First-principles data

Compound	Symmetry	System	Theory	Remark	Result
wurtzite AlN	P63mc	zirconium–hafnium defect pair (Zr_Al–Hf_Al), charge -1, spin 1/2, about Cs symmetry	r2SCAN on HSE06 geometries	-	net spin on all the Al atoms 0.22 electrons; net spin on all the Hf atoms 0.18 electrons; net spin on all the N atoms 0.30 electrons; net spin on all the Zr atoms 0.30 electrons
theta-Al2O3	C2/m	silicon–magnesium defect pair (Si_Al–Mg_Al), charge +1, spin 1/2, on the Al site with 4 O at a mean 1.77 Å and the Al site with 6 O at a mean 1.93 Å, about C1 symmetry	PBEsol on HSE06 geometries	HSE06, which gave the structure, may spread the hole too far	net spin on all the Al atoms -0.01 electrons; net spin on all the Mg atoms 0.00 electrons; net spin on all the O atoms 1.01 electrons; net spin on all the Si atoms 0.00 electrons